[HSE06 on r²SCAN geometries] GaSb (F-43m), in shear on (110) along [001], other stresses relaxed (remark: on a coarse k-mesh that may miss the band edges): band-gap energy at the highest point of the r2SCAN stress–strain curve = 0.00 eV
[transition-state theory on HSE06-D3(BJ)//r²SCAN+rVV10 with a ωB97M-V cluster correction] OH-terminated SiO2(101) (α-cristobalite, single silanols, 4.9 OH nm⁻²), etch step (*O)3SiF + HCl(g) + H2O(g) → (*O)2SiClF + *OH + H2O(g) (HCl breaking the Si-O back bond, with H2O as the proton's relay), periodic slab with a lateral area of 1.63 nm² (remark: r2SCAN+rVV10 missed its lab check on barriers; a higher saddle may lie on the way; a proton is already shared or passed in the adsorbed state; the products lie above the transition state; this method's largest rise lies between other states): log base 10 of the per-second reaction rate constant of the adsorbed species at 25 °C = -17.8, log base 10 of the per-second reaction rate constant of the adsorbed species at 250 °C = -4.2, log base 10 of the per-second reaction rate constant of the adsorbed species at 600 °C = 3.2
[rev-vdW-DF2] the reaction W(CH3)6* → W(CH2)(CH3)5* + H* on Si-terminated tetragonal WSi2(112) precovered with 6.4 Cl per nm², 1.24 nm² cell (remark: this method missed its lab check on clean surfaces' barriers; the layer has a lower arrangement that the search missed; the surface itself rearranges; the layer rearranges into a higher form than its reference, and a lower one may exist; may include a further rebuilding of the surface; only an estimate, as no saddle converged): energy of the activated complex relative to the reactant in the gas phase = 0.61 eV
[HISS] rutile TiO2 (P42/mnm), Zn on Ti's site, net spin 0 μB at charge 0 and 1 μB at charge -1, in a metastable form at charge -1 (remark: one charge is never the lowest (negative U); the carrier changes its orbital on the way; depends on the cell's size; from an extrapolated curve; such barriers missed their lab check, and real ones can be far lower): classical electron-capture energy barrier from the crossing of the configuration-coordinate curves, initial charge 0 = 0.01 eV